DFT results

| Compound | Space group | Case | Method | γ_surf [J/m2] |
|---|---|---|---|---|
| spodumene (AlLiSi₂O₆) | - | (001) slab, 4.9 Å thick film | SevenNet-l3i5 (machine-learned potential) | 1.37 |
| Ni₂Pt(010) slab | #63 | 11.0 Å thick film | MEAM (force field) | 2.32 |